Simulation summary

Crystal & Case & Functional & Remark & Result \\
\hline
a-InGaZnO (In:Ga:Zn = 1:4:1) & Ga atom (bonded to 5 O at 1.88 to 2.03 Å), defect-free quenched configuration #1 & HSE06 on r2SCAN geometries & such values missed their lab check; a learned potential made the glass & quadrupole coupling C_Q of ⁷¹Ga -13.8 MHz \\
a-InGaZnO$_{4}$ model prepared by cooling at 3 K/ps & Ga atom (neighbours O at 1.84, 1.85, 1.88 and 1.89 Å; nearest metal Zn at 2.98 Å; 3.36 Å from the defect) at interstitial H (charge +1; as a hydroxyl; nearest metals Zn at 2.3 Å, In at 2.7 Å, In at 2.7 Å, In at 2.8 Å and Zn at 3.0 Å) & DFT (r2SCAN) & such values missed their lab check; a learned potential made the glass & quadrupole coupling C_Q of ⁷¹Ga -19.1 MHz; field-gradient asymmetry η 0.50 \\
amorphous In-Ga oxide (In:Ga = 1:1) & Ga atom (with a share of the trapped electrons; neighbours O at 1.88, 1.88 and 1.88 Å; nearest metal In at 2.97 Å; 1.67 Å from the defect) at an O vacancy (charge 0; the missing O was bonded to 2 In and 1 Ga; nearest metals Ga at 1.7 Å, In at 1.9 Å, In at 2.0 Å, Ga at 3.7 Å and In at 3.7 Å) & HSE06 on r2SCAN geometries & such values missed their lab check; a learned potential made the glass; the structure isn't a minimum in HSE06 & quadrupole coupling C_Q of ⁷¹Ga 13.0 MHz; field-gradient asymmetry η 0.54 \\
non-crystalline Ga$_{2}$O$_{3}$ & Ga atom (bonded to 4 O; to 5 O without the defect; 3.38 Å from the defect) at an O vacancy (charge 0; the missing O was bonded to 4 Ga; nearest metals Ga at 1.4 Å, Ga at 2.0 Å, Ga at 2.1 Å, Ga at 2.2 Å and Ga at 3.4 Å) & HSE06 on r2SCAN geometries & such values missed their lab check; a learned potential made the glass & quadrupole coupling C_Q of ⁷¹Ga -21.0 MHz \\